Relaxed structures from a DFT study of Ta substituting for Al at the coincidence interface of NiAl(110) with O-terminated α-quartz SiO2(0001)

They can include metastable forms and reference structures, such as a clean host or a free molecule. Learned potentials proposed many of the starting structures, and made any amorphous part.

A periodic cell (Al91Ni92O96Si40Ta), relaxed in r2SCAN with the first 54 atoms held:
320
Lattice="8.5906 0 0 0 20.2483 0 -0.2055 -1.1179 22.9978" pbc="T T T"
Al 0.323 1.729 0.011
Al 5.979 9.548 0.025
Al 0.394 13.598 -0.001
Ni 4.376 11.595 0.145
Ni 4.623 15.631 0.084
Ni 7.573 15.771 0.084
Al 6.074 5.73 0.183
Ni 1.766 19.882 0.2
Ni 4.412 19.917 0.238
Ni 7.407 20.069 0.189
Ni 7.306 3.6 0.286
Ni 2.131 4.267 0.263
Ni 1.568 7.398 0.301
Ni 7.726 11.599 0.334
Ni 4.506 3.777 0.377
Ni 7.671 7.635 0.387
Ni 3.167 9.546 0.438
Ni 1.755 11.624 0.533
O 2.204 10.683 20.132
Si 1.721 12.199 20.113
Si 6.151 -0.818 20.418
Si 1.805 7.101 20.401
Si 5.924 9.851 20.381
Si 6.051 14.707 20.443
Si 1.688 17.089 20.406
Si 5.831 4.633 20.533
Si 1.35 2.234 20.606
O 5.475 0.411 21.19
O 1.165 8.38 21.202
O 6.087 8.532 21.294
O 2.344 15.921 21.348
O 1.01 3.581 21.419
O 5.422 11.062 21.354
O 6.557 13.489 21.383
O 5.229 15.69 21.448
O 6.41 18.176 21.432
O 2.326 6.003 21.451
Al 2.36 9.73 21.535
O 0.728 17.831 21.503
O 6.87 3.853 21.569
O 1.46 12.817 21.64
O 1.416 0.973 21.668
O 4.889 5.296 21.715
Al -0.101 4.444 22.546
Al 3.287 5 22.596
Al 5.874 12.322 22.563
Al 5.809 16.915 22.613
Al 5.644 0.659 22.918
Al 0.334 8.46 22.94
Al 3.006 16.685 22.894
Al 0.069 16.781 22.876
Al 2.833 0.674 22.972
Al 2.891 12.56 22.989
Ni 1.487 14.754 22.977
Ni 4.704 13.749 1.826
Ni 4.66 17.805 1.835
Ni 7.377 17.828 1.771
Ni 7.428 13.753 1.931
Al 3.175 15.759 1.946
Ni 1.739 17.78 1.896
Ni 1.725 1.577 2.049
Ni 7.419 1.668 1.991
Al 0.365 3.678 2.02
Al 0.33 15.751 1.972
Al 6.059 15.778 1.982
Al 0.273 19.84 2.03
Al 6.001 19.881 2.046
Ni 4.564 1.627 2.057
Ni 4.496 5.69 2.066
Ni 7.558 5.676 2.066
Al 6.006 7.67 2.083
Al 3.198 7.755 2.061
Ni 7.48 9.68 2.054
Al 6.05 11.731 2.076
Ni 1.757 13.723 2.101
Al 3.121 19.832 2.109
Al 3.117 3.62 2.244
Al 6.002 3.689 2.195
Ni 1.764 5.722 2.182
Ni 4.72 9.733 2.192
Al 0.376 7.732 2.265
Ni 1.7 9.754 2.323
Al 0.282 11.745 2.323
Al 3.271 11.72 2.255
Al 0.285 17.806 3.907
Al 3.175 17.807 3.934
Ni 1.753 15.781 3.967
Ni 4.619 15.814 3.987
Ni 7.465 15.797 4.008
Al 6.04 17.827 3.954
Ni 4.592 19.84 4.03
Ni 7.466 19.853 4.027
Al 0.283 1.641 4.051
Al 3.143 1.627 4.106
Al 6.033 1.64 4.074
Ni 7.499 3.665 4.092
Al 0.317 5.694 4.142
Al 6.036 5.683 4.105
Ni 4.613 7.696 4.086
Ni 7.443 7.693 4.109
Al 0.299 13.792 4.128
Al 3.219 13.787 4.095
Al 6.035 13.794 4.063
Ni 1.689 19.858 4.052
Ni 1.683 3.666 4.16
Ni 4.59 3.657 4.157
Al 3.165 5.696 4.16
Ni 1.799 7.729 4.173
Al 0.285 9.748 4.22
Al 3.221 9.744 4.209
Al 6.069 9.738 4.165
Ni 1.775 11.754 4.247
Ni 4.667 11.762 4.228
Ni 7.427 11.796 4.235
Ni 1.721 17.878 5.9
Al 6.035 15.823 6.039
Ni 7.528 17.817 5.95
Ni 4.551 17.874 5.968
Al 6.046 19.881 6.014
Ni 1.677 1.663 6.116
Ni 4.609 1.695 6.09
Ni 7.484 1.662 6.109
Al 3.121 3.694 6.145
Al 6.07 3.694 6.146
Ni 7.492 5.724 6.146
Al 6.033 7.73 6.136
Al 0.369 15.815 6.07
Al 3.132 15.831 6.055
Al 0.288 19.879 6.07
Al 3.136 19.899 6.052
Al 0.306 3.709 6.181
Ni 1.719 5.75 6.178
Ni 4.608 5.688 6.152
Al 3.204 7.745 6.159
Al 0.31 7.759 6.162
Ni 1.746 9.789 6.22
Ni 4.644 9.77 6.237
Ni 7.463 9.77 6.183
Al 3.207 11.796 6.236
Ni 1.768 13.781 6.162
Ni 4.612 13.822 6.178
Ni 7.474 13.828 6.213
Al 0.301 11.804 6.266
Al 6.058 11.824 6.264
Al 6.063 17.839 7.853
Ni 4.614 -0.328 7.967
Al 3.135 1.673 8.044
Ni 4.467 15.912 8.042
Ni 7.578 15.853 8.049
Al 0.355 17.862 7.99
Al 3.09 17.903 7.979
Ni 7.46 -0.35 8.078
Al 6.051 1.653 8.072
Ni 4.54 3.708 8.107
Al 3.158 5.737 8.145
Al 6.085 5.727 8.108
Ni 1.791 7.782 8.13
Ni 7.441 7.786 8.132
Ni 1.673 -0.322 8.15
Al 0.288 1.683 8.154
Ni 7.548 3.726 8.211
Al 0.284 5.789 8.22
Ni 4.61 7.749 8.164
Al 0.294 9.795 8.212
Al 3.188 9.777 8.2
Al 6.079 9.807 8.192
Al 3.226 13.841 8.241
Al 0.387 13.854 8.217
Ni 1.722 3.729 8.266
Ni 1.798 11.838 8.291
Ni 4.633 11.801 8.287
Al 5.964 13.933 8.282
Ni 7.418 11.898 8.385
Ni 1.828 15.835 8.414
Ni 4.706 18.02 9.681
Ni 7.368 17.953 9.778
Ni 4.573 1.74 9.899
Ni 5.973 15.943 9.874
Ni 1.789 1.694 9.998
Ni 7.408 1.779 10.023
Al 5.982 3.712 10.038
Ni 1.76 5.729 10.025
Ni 4.667 5.79 9.964
Ni 4.668 9.717 10.034
Ni 7.481 13.921 10.021
Ni 1.714 17.94 10.019
Al 3.272 -0.312 10.114
Ni 5.973 -0.304 10.142
Ni 7.413 5.683 10.149
Ni 0.323 7.706 10.058
Ni 7.461 9.694 10.113
Ni 1.724 9.785 10.066
Al 6.094 7.747 10.232
Ni 1.873 13.815 10.186
Al 0.212 16.041 10.27
Al 0.072 -0.273 10.351
Al 3.13 7.751 10.426
Al 3.245 11.686 10.36
Al 0.324 11.854 10.358
Al 3.24 3.768 10.47
Ta 3.427 16.076 10.501
Al 0.389 3.669 10.615
Al 6.041 11.818 10.569
O 7.634 11.302 11.7
O 4.552 12.37 11.662
Al 5.932 17.657 11.672
O 3.101 14.539 11.789
Al 5.607 1.174 11.94
O -0.002 15.35 11.901
Al 0.919 7.995 12.225
Al 1.271 18.426 12.246
O 0.167 -0.404 12.288
O 0.631 4.17 12.342
O 3.623 4.152 12.259
Al 5.246 5.385 12.292
O 7.054 5.578 12.315
O 2.746 7.959 12.306
O 4.3 17.174 12.36
Si 3.921 13.467 12.738
O 7.062 1.555 12.809
O 6.963 17.227 12.997
O 4.408 1.696 13.085
O 0.428 9.391 13.104
O 2.621 19.13 13.073
Si 8.325 5.164 13.204
O 4.962 6.831 13.174
Si 8.126 10.701 13.18
Si 8.069 16.107 13.208
Si 8.19 0.637 13.44
Si 3.981 3.152 13.499
O 5.078 14.268 13.543
Si 3.843 18.223 13.527
Si 3.802 7.817 13.555
O 0.61 6.584 13.708
O 0.824 17.125 13.663
O 0.388 11.923 13.835
O 2.947 12.652 13.765
O 5.128 19.168 13.842
O 5.273 4.147 13.944
O 0.769 1.581 14.014
O 4.401 9.252 14.005
O 6.779 10.386 13.995
O 7.555 15.028 14.306
O 7.553 -0.287 14.628
O 7.769 4.576 14.623
O 2.898 3.059 14.685
Si 1.731 12.115 14.722
O 2.963 7.172 14.78
Si 6.085 14.52 14.803
O 3.298 17.351 14.795
Si 5.701 9.614 14.897
Si 6.071 -0.701 15.12
Si 1.714 17.233 15.1
Si 1.73 2.055 15.206
Si 6.288 4.361 15.231
Si 1.438 6.905 15.176
O 2.016 10.701 15.468
O 6.292 8.258 15.569
O 6.216 13.107 15.558
O 5.504 15.638 15.817
O 1.396 15.85 15.795
O 5.398 0.533 15.913
O 2.291 0.713 15.893
O 0.916 8.264 15.876
O 1.47 13.218 15.87
O 1.213 18.506 15.932
O 5.803 5.663 16.04
O 6.122 18.246 16.043
O 6.199 3.047 16.127
O 1.401 5.612 16.12
O 5.287 10.644 16.06
O 0.964 2.946 16.324
Si 1.532 9.615 16.579
Si 6.054 7.125 16.697
Si 5.716 12.063 16.686
Si 1.517 14.559 16.746
Si 1.776 -0.498 16.82
Si 5.799 16.876 16.82
Si 5.685 1.743 16.933
Si 1.25 4.328 17.105
O 4.39 12.589 17.428
O 2.827 9.223 17.45
O 0.362 10.227 17.511
O 7.397 7.015 17.598
O 4.778 7.485 17.608
O 2.91 14.702 17.552
O 3.065 19.273 17.643
O 0.565 -0.004 17.749
O 4.305 2.123 17.691
O 6.926 11.9 17.718
O 0.229 14.594 17.72
O 7.151 16.619 17.66
O 4.489 17.058 17.758
O 6.841 1.317 17.954
O 2.613 4.17 17.999
O -0.085 4.605 17.988
Si 3.848 13.722 18.431
Si 3.876 8.529 18.453
Si 8.057 11.108 18.534
Si 8.189 15.814 18.576
Si 3.911 18.313 18.614
Si 8.098 0.697 18.739
Si 7.964 5.966 18.687
Si 3.63 3.133 18.751
O 5.124 14.397 19.15
O 0.847 16.709 19.08
O 4.821 9.604 19.197
O 5.215 19.064 19.156
O 0.36 12.254 19.257
O 0.656 6.578 19.42
O 0.208 1.927 19.516
O 4.862 3.877 19.504
O 3.065 7.681 19.574
O 7.341 10.183 19.646
O 2.898 13.131 19.57
O 6.751 5.648 19.702
O 7.599 -0.409 19.795
O 2.781 2.321 19.856
O 7.426 15.347 19.902
O 2.956 17.931 19.855

A periodic cell (Al91Ni92O96Si40Ta), relaxed in r2SCAN with the first 54 atoms held:
320
Lattice="8.5906 0 0 0 20.2483 0 -0.2055 -1.1179 22.9978" pbc="T T T"
Al 0.323 1.729 0.011
Al 5.979 9.548 0.025
Al 0.394 13.598 -0.001
Ni 4.376 11.595 0.145
Ni 4.623 15.631 0.084
Ni 7.573 15.771 0.084
Al 6.074 5.73 0.183
Ni 1.766 19.882 0.2
Ni 4.412 19.917 0.238
Ni 7.407 20.069 0.189
Ni 7.306 3.6 0.286
Ni 2.131 4.267 0.263
Ni 1.568 7.398 0.301
Ni 7.726 11.599 0.334
Ni 4.506 3.777 0.377
Ni 7.671 7.635 0.387
Ni 3.167 9.546 0.438
Ni 1.755 11.624 0.533
O 2.204 10.683 20.132
Si 1.721 12.199 20.113
Si 6.151 -0.818 20.418
Si 1.805 7.101 20.401
Si 5.924 9.851 20.381
Si 6.051 14.707 20.443
Si 1.688 17.089 20.406
Si 5.831 4.633 20.533
Si 1.35 2.234 20.606
O 5.475 0.411 21.19
O 1.165 8.38 21.202
O 6.087 8.532 21.294
O 2.344 15.921 21.348
O 1.01 3.581 21.419
O 5.422 11.062 21.354
O 6.557 13.489 21.383
O 5.229 15.69 21.448
O 6.41 18.176 21.432
O 2.326 6.003 21.451
Al 2.36 9.73 21.535
O 0.728 17.831 21.503
O 6.87 3.853 21.569
O 1.46 12.817 21.64
O 1.416 0.973 21.668
O 4.889 5.296 21.715
Al -0.101 4.444 22.546
Al 3.287 5 22.596
Al 5.874 12.322 22.563
Al 5.809 16.915 22.613
Al 5.644 0.659 22.918
Al 0.334 8.46 22.94
Al 3.006 16.685 22.894
Al 0.069 16.781 22.876
Al 2.833 0.674 22.972
Al 2.891 12.56 22.989
Ni 1.487 14.754 22.977
Ni 4.699 13.733 1.824
Ni 4.662 17.79 1.838
Ni 7.373 17.812 1.771
Ni 7.427 13.737 1.921
Al 3.175 15.745 1.942
Ni 1.737 17.77 1.905
Ni 7.423 1.649 2.001
Al 0.364 3.655 2.025
Al 0.327 15.736 1.969
Al 6.059 15.76 1.978
Al 0.268 19.819 2.045
Ni 1.721 1.555 2.058
Ni 4.567 1.608 2.068
Ni 4.495 5.673 2.061
Ni 7.561 5.653 2.058
Al 6.009 7.65 2.082
Al 3.2 7.737 2.053
Ni 7.48 9.664 2.058
Al 6.047 11.711 2.067
Ni 1.757 13.708 2.099
Al 3.125 19.811 2.122
Al 6.003 19.862 2.061
Al 3.115 3.592 2.243
Al 6.003 3.661 2.196
Ni 1.766 5.704 2.175
Ni 4.722 9.71 2.192
Al 3.269 11.69 2.25
Al 0.372 7.703 2.265
Ni 1.692 9.723 2.312
Al 0.284 11.719 2.318
Al 0.269 17.769 3.919
Al 3.189 17.77 3.941
Al 6.034 13.749 4.048
Ni 1.753 15.749 3.957
Ni 4.622 15.767 3.981
Ni 7.455 15.755 4.007
Al 6.037 17.787 3.965
Al 0.281 1.59 4.077
Al 3.14 1.578 4.122
Al 6.036 1.592 4.097
Ni 7.498 3.618 4.096
Al 0.317 5.648 4.135
Al 6.038 5.638 4.095
Ni 7.443 7.649 4.105
Ni 4.611 7.653 4.078
Al 3.219 13.745 4.08
Al 0.297 13.751 4.111
Ni 1.687 19.807 4.074
Ni 4.601 19.801 4.064
Ni 7.459 19.809 4.068
Ni 1.681 3.616 4.16
Ni 4.59 3.612 4.151
Al 3.163 5.647 4.154
Ni 1.798 7.684 4.165
Al 0.288 9.701 4.217
Al 3.216 9.697 4.199
Al 6.068 9.689 4.161
Ni 1.776 11.715 4.241
Ni 4.666 11.715 4.216
Ni 7.423 11.744 4.219
Ni 1.724 17.79 5.88
Al 0.358 15.75 6.044
Al 3.14 15.758 6.036
Ni 4.571 17.8 6.007
Ni 7.489 17.762 5.986
Ni 4.6 1.602 6.111
Al 3.131 3.615 6.139
Al 6.059 3.606 6.146
Ni 4.616 5.619 6.129
Ni 7.488 5.65 6.131
Al 3.201 7.67 6.148
Al 6.036 7.656 6.128
Ni 1.768 13.715 6.149
Al 6.033 15.763 6.053
Al 0.299 19.81 6.116
Al 3.133 19.822 6.081
Al 6.033 19.808 6.079
Ni 1.681 1.583 6.153
Ni 7.488 1.58 6.151
Al 0.3 3.628 6.189
Ni 1.715 5.668 6.167
Al 0.312 7.681 6.158
Ni 1.752 9.716 6.216
Ni 4.639 9.687 6.223
Ni 7.46 9.699 6.179
Al 0.297 11.724 6.243
Al 3.211 11.719 6.22
Al 6.054 11.744 6.246
Ni 4.615 13.749 6.155
Ni 7.466 13.755 6.172
Ni 4.486 15.799 8.032
Ni 7.597 15.772 8.03
Al 0.36 17.789 7.954
Al 3.078 17.804 7.96
Al 6.035 17.771 7.975
Al 6.025 1.543 8.105
Al 3.151 1.595 8.078
Ni 4.539 3.61 8.127
Al 3.17 5.638 8.117
Al 6.08 5.627 8.093
Ni 1.803 7.679 8.123
Ni 7.439 7.671 8.124
Ni 4.545 19.797 8.069
Ni 7.469 19.809 8.129
Ni 1.731 -0.394 8.249
Al 0.293 1.603 8.227
Ni 7.527 3.613 8.219
Al 0.284 5.675 8.223
Ni 4.609 7.66 8.153
Al 0.293 9.689 8.191
Al 3.192 9.687 8.195
Al 6.079 9.704 8.178
Al 0.366 13.735 8.158
Al 3.217 13.729 8.198
Al 5.966 13.839 8.241
Ni 1.722 3.631 8.255
Ni 1.795 11.73 8.263
Ni 4.636 11.71 8.266
Ni 1.781 15.713 8.291
Ni 7.403 11.777 8.354
Ni 6.082 15.854 9.843
Ni 4.543 17.759 9.768
Ni 7.489 17.843 9.799
Ni 7.498 13.818 9.947
Ni 4.566 1.58 9.975
Al 5.972 3.606 10.049
Ni 1.796 5.629 10.014
Ni 4.67 5.716 9.957
Ni 4.679 9.654 10.022
Ni 1.675 17.822 9.96
Ni 1.864 1.627 10.054
Ni 7.328 1.632 10.081
Ni 7.389 5.584 10.143
Ni 0.336 7.611 10.057
Ni 7.481 9.599 10.094
Ni 1.705 9.712 10.05
Ni 1.797 13.658 10.11
Al 6.085 7.681 10.225
Ni 5.929 19.729 10.18
Al 3.256 11.619 10.348
Al 0.305 11.758 10.331
Al 0.244 15.87 10.32
Al 0.123 -0.362 10.355
Al 3.139 7.694 10.422
Al 3.287 15.82 10.355
Al 3.302 -0.504 10.471
Al 3.274 3.683 10.495
Ta 0.377 3.614 10.563
Al 6.046 11.729 10.572
O 4.572 12.352 11.625
O 7.63 11.325 11.711
O 3.158 14.544 11.651
Al 6.009 17.523 11.66
O 0.192 15.343 12.024
Al 5.593 0.934 12.062
Al 0.945 8.08 12.188
Al 1.356 18.372 12.183
O 0.309 -0.419 12.324
O 3.679 4.158 12.275
Al 5.271 5.399 12.289
O 2.766 7.972 12.302
O 0.604 4.154 12.435
O 7.075 5.61 12.356
O 2.916 19.213 12.534
Si 3.951 13.517 12.649
O 7.114 1.469 12.742
O 4.609 17.177 12.678
O 7.228 17.379 12.899
O 4.454 1.718 13.117
O 0.466 9.449 13.111
O 4.972 6.842 13.171
Si 8.151 10.753 13.19
Si 8.207 16.183 13.24
Si 8.327 5.23 13.271
Si 8.287 0.644 13.423
Si 4.029 18.436 13.437
Si 4.038 3.172 13.523
Si 3.827 7.846 13.548
O 5.136 14.284 13.471
O 0.636 6.617 13.727
O 2.967 12.726 13.704
O 0.988 17.241 13.682
O 5.245 19.504 13.746
O 0.41 11.984 13.828
O 0.821 1.667 13.959
O 5.317 4.165 13.975
O 4.434 9.284 13.982
O 6.817 10.423 14.016
O 7.565 15.185 14.352
O 7.673 -0.202 14.683
O 2.951 3.079 14.709
O 7.789 4.635 14.687
Si 1.77 12.191 14.689
O 2.991 7.225 14.788
Si 6.087 14.596 14.763
O 3.295 17.933 14.796
Si 5.715 9.665 14.896
Si 6.163 -0.592 15.106
Si 1.819 17.388 15.134
Si 1.756 2.093 15.196
Si 1.467 6.961 15.186
Si 6.301 4.41 15.275
O 2.04 10.779 15.459
O 6.241 13.193 15.543
O 6.292 8.314 15.592
O 1.724 15.913 15.693
O 2.245 0.699 15.846
O 1.527 13.305 15.834
O 5.441 15.692 15.773
O 0.936 8.325 15.865
O 6.122 18.263 15.881
O 5.476 0.575 15.975
O 5.286 10.72 16.03
O 1.43 5.669 16.135
O 5.796 5.715 16.058
O 1.156 18.485 16.095
O 6.227 3.101 16.18
O 0.998 2.986 16.315
Si 1.542 9.687 16.562
Si 6.047 7.178 16.712
Si 5.723 12.139 16.657
Si 1.576 14.656 16.695
Si 5.75 16.953 16.748
Si 1.716 -0.436 16.866
Si 5.673 1.813 16.981
Si 1.249 4.375 17.103
O 4.386 12.663 17.384
O 2.822 9.285 17.453
O 0.354 10.286 17.482
O 0.203 14.778 17.539
O 4.247 2.187 17.644
O 7.385 7.065 17.623
O 4.756 7.523 17.604
O 2.877 14.747 17.642
O 4.403 17.2 17.618
O 0.468 0.121 17.698
O 6.916 11.957 17.71
O 7.053 16.716 17.677
O 2.987 -0.819 17.764
O -0.11 4.641 17.948
O 2.584 4.224 18.038
O 6.75 1.413 18.091
Si 3.841 13.738 18.446
Si 3.856 8.563 18.452
Si 8.045 11.15 18.518
Si 8.146 15.89 18.527
Si 3.876 18.381 18.604
Si 7.952 5.988 18.685
Si 8.044 0.753 18.771
Si 3.604 3.167 18.754
O 0.807 16.751 19.087
O 4.811 9.618 19.207
O 0.368 12.288 19.241
O 5.111 14.417 19.158
O 5.216 19.061 19.154
O 0.65 6.569 19.43
O 0.184 1.96 19.543
O 4.854 3.877 19.508
O 3.047 7.696 19.559
O 7.33 10.212 19.625
O 2.929 13.098 19.587
O 6.741 5.65 19.696
O 7.599 -0.404 19.795
O 2.771 2.319 19.843
O 7.421 15.313 19.837
O 2.966 17.906 19.844

A periodic cell (Al91Ni92O96Si40Ta), relaxed in r2SCAN with the first 54 atoms held:
320
Lattice="8.5906 0 0 0 20.2483 0 -0.2055 -1.1179 22.9978" pbc="T T T"
Al 0.323 1.729 0.011
Al 5.979 9.548 0.025
Al 0.394 13.598 -0.001
Ni 4.376 11.595 0.145
Ni 4.623 15.631 0.084
Ni 7.573 15.771 0.084
Al 6.074 5.73 0.183
Ni 1.766 19.882 0.2
Ni 4.412 19.917 0.238
Ni 7.407 20.069 0.189
Ni 7.306 3.6 0.286
Ni 2.131 4.267 0.263
Ni 1.568 7.398 0.301
Ni 7.726 11.599 0.334
Ni 4.506 3.777 0.377
Ni 7.671 7.635 0.387
Ni 3.167 9.546 0.438
Ni 1.755 11.624 0.533
O 2.204 10.683 20.132
Si 1.721 12.199 20.113
Si 6.151 -0.818 20.418
Si 1.805 7.101 20.401
Si 5.924 9.851 20.381
Si 6.051 14.707 20.443
Si 1.688 17.089 20.406
Si 5.831 4.633 20.533
Si 1.35 2.234 20.606
O 5.475 0.411 21.19
O 1.165 8.38 21.202
O 6.087 8.532 21.294
O 2.344 15.921 21.348
O 1.01 3.581 21.419
O 5.422 11.062 21.354
O 6.557 13.489 21.383
O 5.229 15.69 21.448
O 6.41 18.176 21.432
O 2.326 6.003 21.451
Al 2.36 9.73 21.535
O 0.728 17.831 21.503
O 6.87 3.853 21.569
O 1.46 12.817 21.64
O 1.416 0.973 21.668
O 4.889 5.296 21.715
Al -0.101 4.444 22.546
Al 3.287 5 22.596
Al 5.874 12.322 22.563
Al 5.809 16.915 22.613
Al 5.644 0.659 22.918
Al 0.334 8.46 22.94
Al 3.006 16.685 22.894
Al 0.069 16.781 22.876
Al 2.833 0.674 22.972
Al 2.891 12.56 22.989
Ni 1.487 14.754 22.977
Ni 4.696 13.731 1.821
Ni 4.658 17.79 1.837
Ni 7.374 17.812 1.768
Ni 7.425 13.735 1.913
Al 3.171 15.745 1.934
Ni 1.737 17.768 1.901
Ni 7.424 1.647 2.011
Al 0.363 3.651 2.035
Al 0.33 15.733 1.964
Al 6.057 15.759 1.969
Al 0.269 19.819 2.048
Ni 1.72 1.556 2.065
Ni 4.567 1.606 2.078
Ni 7.557 5.646 2.064
Ni 4.498 5.67 2.066
Al 6.011 7.644 2.087
Al 3.199 7.731 2.054
Ni 7.48 9.661 2.057
Al 6.044 11.706 2.059
Ni 1.758 13.703 2.09
Al 3.124 19.813 2.125
Al 6.003 19.861 2.063
Al 6.002 3.656 2.203
Ni 1.767 5.699 2.184
Ni 4.725 9.701 2.188
Al 3.271 11.68 2.243
Al 3.117 3.59 2.251
Al 0.37 7.693 2.268
Ni 1.688 9.716 2.309
Al 0.283 11.712 2.313
Ni 1.758 15.739 3.947
Al 0.278 17.764 3.918
Al 3.181 17.77 3.943
Al 6.025 13.743 4.028
Ni 7.456 15.747 3.983
Ni 4.614 15.771 3.961
Al 6.037 17.787 3.956
Al 0.282 1.585 4.096
Al 3.141 1.577 4.14
Al 6.036 1.587 4.112
Ni 7.495 3.608 4.113
Al 0.316 5.638 4.144
Al 6.037 5.629 4.11
Ni 4.61 7.644 4.08
Ni 7.442 7.643 4.113
Al 0.296 13.742 4.097
Al 3.225 13.74 4.063
Ni 1.689 19.805 4.084
Ni 4.596 19.8 4.069
Ni 7.462 19.8 4.071
Ni 1.683 3.607 4.179
Ni 4.593 3.605 4.17
Al 3.165 5.637 4.166
Ni 1.798 7.677 4.168
Al 0.284 9.694 4.214
Al 3.216 9.685 4.192
Al 6.068 9.679 4.161
Ni 1.783 11.706 4.222
Ni 4.663 11.704 4.207
Ni 7.414 11.741 4.202
Ni 1.728 17.788 5.903
Al 0.365 15.743 6.015
Al 3.147 15.755 6.029
Al 6.013 15.761 6.002
Ni 4.563 17.803 5.999
Ni 7.495 17.756 5.965
Ni 4.607 1.6 6.144
Ni 7.492 5.638 6.144
Al 6.034 7.641 6.134
Ni 1.789 13.702 6.111
Ni 4.611 13.735 6.15
Ni 7.439 13.741 6.133
Al 0.296 19.802 6.125
Al 3.133 19.819 6.095
Al 6.038 19.805 6.08
Ni 1.682 1.582 6.184
Ni 7.482 1.579 6.178
Al 0.302 3.62 6.215
Al 3.125 3.605 6.17
Al 6.068 3.599 6.177
Ni 4.611 5.599 6.154
Ni 1.714 5.658 6.181
Al 0.31 7.673 6.16
Al 3.2 7.654 6.152
Ni 1.753 9.702 6.208
Ni 4.635 9.674 6.213
Ni 7.462 9.693 6.186
Al 0.3 11.713 6.214
Al 3.21 11.705 6.208
Al 6.049 11.727 6.229
Ni 7.546 15.754 7.931
Al 6.048 17.753 7.944
Ni 4.521 15.791 8.02
Al 0.347 17.75 7.964
Al 3.093 17.791 7.995
Al 3.154 1.57 8.111
Ni 4.542 3.598 8.145
Al 3.159 5.631 8.144
Al 6.085 5.619 8.11
Ni 1.794 7.676 8.126
Ni 7.442 7.667 8.137
Al 0.355 13.744 8.072
Ni 4.565 19.776 8.063
Ni 7.461 19.798 8.142
Al 6.035 1.533 8.152
Al 0.287 1.576 8.24
Al 0.285 5.682 8.232
Ni 4.604 7.645 8.152
Al 0.296 9.68 8.198
Al 3.193 9.675 8.185
Al 6.066 9.684 8.17
Ni 1.793 11.716 8.235
Al 3.209 13.728 8.193
Al 5.952 13.82 8.239
Ni 1.721 19.827 8.248
Ni 1.726 3.619 8.305
Ni 7.547 3.607 8.268
Ni 4.636 11.7 8.261
Ni 7.416 11.731 8.301
Ni 1.783 15.718 8.27
Ni 4.624 17.718 9.768
Ni 7.46 17.863 9.816
Ni 7.532 13.703 9.896
Ni 6.157 15.797 9.883
Ni 4.561 1.595 10.005
Ni 1.779 5.646 10.029
Ni 4.666 5.696 9.966
Ni 1.731 9.704 10.049
Ni 4.668 9.651 10.019
Ni 1.674 13.684 10.04
Ni 1.647 17.796 9.986
Ni 1.839 1.581 10.064
Ni 7.365 1.646 10.129
Al 5.971 3.605 10.079
Ni 7.392 5.601 10.147
Ni 0.336 7.629 10.057
Ni 7.447 9.595 10.093
Ni 5.917 -0.496 10.184
Al 6.074 7.664 10.221
Al 3.247 11.627 10.339
Al 0.314 11.715 10.331
Al 3.301 15.784 10.331
Al 0.126 -0.364 10.357
Al 3.139 7.671 10.417
Ta 0.142 15.786 10.359
Al 3.327 19.731 10.415
Al 3.246 3.671 10.5
Al 0.39 3.582 10.607
Al 6.029 11.734 10.568
O 4.554 12.354 11.625
O 7.626 11.264 11.693
O 3.196 14.578 11.681
Al 6.024 17.438 11.692
Al 5.542 0.9 12.11
Al 0.947 8.04 12.205
O 0.259 15.423 12.239
Al 1.368 18.39 12.211
O 0.319 -0.403 12.321
O 0.647 4.186 12.307
O 3.631 4.154 12.27
Al 5.272 5.397 12.287
O 7.08 5.6 12.299
O 2.774 7.957 12.294
O 2.925 19.214 12.547
O 7.097 1.457 12.701
Si 3.962 13.529 12.661
O 4.609 17.171 12.706
O 7.201 17.431 12.988
O 0.47 9.423 13.111
O 4.433 1.729 13.159
Si 8.358 5.191 13.178
O 4.993 6.85 13.166
Si 8.155 10.727 13.182
Si 8.281 0.666 13.407
Si 8.2 16.291 13.418
Si 4.04 18.447 13.443
Si 4.008 3.191 13.525
Si 3.833 7.837 13.543
O 5.16 14.272 13.498
O 0.638 6.609 13.691
O 2.97 12.737 13.712
O 5.256 19.533 13.73
O 0.415 11.969 13.804
O 0.967 17.342 13.785
O 0.804 1.699 13.947
O 5.302 4.189 13.946
O 4.428 9.278 13.986
O 6.821 10.416 14.016
O 7.545 15.253 14.473
O 7.804 4.597 14.599
O 7.677 -0.178 14.677
O 2.93 3.11 14.721
Si 1.765 12.195 14.681
O 2.992 7.198 14.772
Si 6.066 14.609 14.813
O 3.321 17.977 14.825
Si 5.712 9.664 14.894
Si 6.173 -0.586 15.101
Si 1.738 2.111 15.192
Si 6.328 4.405 15.226
Si 1.46 6.95 15.159
Si 1.861 17.425 15.203
O 2.033 10.788 15.464
O 6.292 8.319 15.595
O 6.247 13.208 15.585
O 1.758 15.925 15.694
O 2.23 0.71 15.83
O 0.944 8.322 15.842
O 1.503 13.318 15.817
O 5.379 15.694 15.807
O 6.132 18.252 15.851
O 5.479 0.559 15.993
O 5.852 5.708 16.034
O 5.279 10.726 16.02
O 6.234 3.087 16.12
O 1.405 5.666 16.117
O 1.202 18.485 16.201
O 0.98 2.987 16.324
Si 1.545 9.678 16.555
Si 6.057 7.172 16.706
Si 5.72 12.131 16.672
Si 1.573 14.662 16.689
Si 5.721 16.971 16.751
Si 1.725 -0.387 16.902
Si 5.672 1.828 16.963
Si 1.237 4.382 17.099
O 2.83 9.272 17.44
O 4.382 12.649 17.401
O 0.358 10.265 17.487
O 0.192 14.809 17.518
O 4.246 2.222 17.616
O 7.386 7.079 17.632
O 4.755 7.499 17.592
O 2.867 14.734 17.646
O 4.361 17.258 17.59
O 0.456 0.174 17.696
O 6.914 11.932 17.719
O 7.017 16.727 17.691
O 2.994 -0.72 17.824
O -0.121 4.648 17.946
O 2.575 4.239 18.033
O 6.735 1.45 18.095
Si 3.862 8.549 18.442
Si 8.053 11.136 18.522
Si 3.839 13.735 18.453
Si 8.132 15.905 18.523
Si 3.863 18.422 18.611
Si 3.598 3.18 18.743
Si 7.948 5.995 18.688
Si 8.026 0.782 18.775
O 0.798 16.758 19.089
O 4.822 9.604 19.196
O 0.375 12.285 19.229
O 5.108 14.424 19.157
O 5.223 19.057 19.155
O 0.649 6.567 19.433
O 4.846 3.882 19.51
O 0.164 1.978 19.562
O 3.047 7.693 19.554
O 7.339 10.209 19.639
O 2.934 13.1 19.602
O 6.737 5.653 19.696
O 7.592 -0.393 19.784
O 2.761 2.319 19.82
O 7.421 15.309 19.832
O 2.958 17.914 19.84
